First-principles data

[LDA] CO2 [P4_2/mnm, tetragonal], external pressure of 8 GPa: CBM effective mass = 1.39 m_0
[rev-vdW-DF2] W4Se5Te3 [Cm, monoclinic], under uniaxial strain of +1.2% in the [010] direction (remark: doubtful): CBM effective mass = 0.49 m_0
[HSE] LiLa2CuO2S2 [P-4m2, tetragonal]: CBM effective mass = 0.56 m_0
[LDA] CF3I [Cmce, orthorhombic]: CBM effective mass = 7.69 m_0
[r²SCAN] NaCaIrH6 [P4/nmm, tetragonal]: CBM effective mass = 0.54 m_0
[LDA] CH4N2Te [P2_12_12, orthorhombic], external pressure of 0.5 GPa: CBM effective mass = 1.34 m_0
[rSCAN] Na3AlF6 [I4/mmm, tetragonal]: CBM effective mass = 0.63 m_0
[MS2] PdSeBr [C2/m, monoclinic], with the lattice vectors of PdSBr: CBM effective mass = 0.41 m_0
[rev-vdW-DF2] GaBr2 [Cm, monoclinic], with the lattice vectors of GaI2 (remark: doubtful): CBM effective mass = 2.50 m_0
[GGA-PBEsol] ZnMg2S2Se [C2, monoclinic]: CBM effective mass = 0.36 m_0
[SOGGA] RbAlI4O12 [C2, monoclinic] (remark: doubtful): CBM effective mass = 2.73 m_0
[MS1] Ag4SiGeS6 [Cm, monoclinic], external pressure of 8 GPa: CBM effective mass = 0.47 m_0
[rSCAN] Ba2Ca2AsBiS [I4mm, tetragonal]: CBM effective mass = 0.23 m_0
[LAK] SeO2 [Cc]: CBM effective mass = 2.03 m_0
[r²SCAN] SiF4 [C2/c, monoclinic]: CBM effective mass = 0.62 m_0
[r²SCAN] post-aragonite CaCO3 [Pmmn, orthorhombic] (remark: doubtful): CBM effective mass = 1.84 m_0
[GLLB-SC] WMoO6, 2D sheet: CBM effective mass = 0.65 m_0
[r²SCAN] SrCaHf2O6 [Pmn2_1, orthorhombic]: CBM effective mass = 0.78 m_0
[r²SCAN] CsPbBr3 [P4/mbm, tetragonal], (001) plane strained biaxially by +2.4% (remark: doubtful: the result may have an error that comes from the set-up or the analysis): CBM effective mass = 0.28 m_0
[GGA-PBEsol] CsInMo2O8 [P-3m1, trigonal], under uniaxial strain of +2.4% in the [11-20] direction (remark: doubtful): CBM effective mass = 2.54 m_0
[HSE] LiAlSe2 [I-42d, tetragonal]: CBM effective mass = 0.39 m_0
[WC] CsKPb2As2 [P3m1, trigonal]: CBM effective mass = 1.36 m_0
[HSE06+D3(BJ)] C11H7N [P2_1, monoclinic], (001)-plane biaxial strain: +2.25%, cell clamped out of plane: CBM effective mass = 3.19 m_0
[HSE] SnHgSe2 [P3m1]: CBM effective mass = 0.08 m_0